Computed values

optPBE-vdW gives HfV2Rh9 (P-3m1) a heat of formation of -0.50 eV atom⁻¹. DFT (PBEsol) predicts that tetragonal SrMoF₆ (I4/m) (uniaxial strain ε = +2% along [110]) has a lowest optical phonon frequency at Γ (imaginary shown as negative) of 24.87 cm⁻¹. r2SCAN meta-GGA gives rhombohedral BeZn₄S₄Te (R3m) a heat of formation of -0.85 eV atom⁻¹. HSE06+D3(BJ) gives Sb2S2Te (Cm) a theoretical energy gap of 0.87 eV. GFN1-xTB (tight binding) predicts that ZrMoS4 (Pmmn) (remark: doubtful: it relaxed to a cell whose proportions differ from the given one's by over 8%) has a lowest optical phonon frequency at Γ (imaginary shown as negative) of 24.69 cm⁻¹. r2SCAN meta-GGA gives tetragonal zircon bismuth vanadate (I4₁/amd) (uniaxial strain ε = +3% along [001]) a theoretical energy gap of 2.80 eV. MACE-MPA-0 (machine-learned potential) gives Sr2PtAu3 (R-3m) a bulk modulus B0 of 64 GPa. optPBE-vdW gives rhombohedral ordered Mg₀.₈Zn₀.₂S₀.₆Se₀.₄ (R3m) (+1% (0001) biaxial strain) a V/N of 24.3 Å^3/atom. HSE06 hybrid DFT predicts that KZn4P2As (P4/mmm) has a theoretical energy gap of 1.03 eV. DFT-LDA gives trigonal Mg₂Cd₄S₃Se₃ (P3m1) (external pressure of 3 GPa) a theoretical Eg^dir of 0.934 eV. Experiment gives unstrained MgSe (zinc blende, F-43m) a band gap of 4.05 eV (300 K). HSE06 hybrid DFT predicts that zinc-blende magnesium selenide (+2.4% (111) biaxial strain) has a theoretical energy gap of 3.33 eV. HSEsol predicts that tetragonal AlB₂P₂As (I-4m2) has a theoretical energy gap of 1.24 eV.